First-principles data

According to r²SCAN+D3(BJ), SnSSe [P3m1] (P3m1 order with 10% unlike pairs) has a ρ<sub>calc</sub> of 5.171 g/cm³, a mean nearest-neighbour distance of 2.638 Å, a cell parameter a of 3.743 Å and a unit-cell edge length c of 30.41 Å.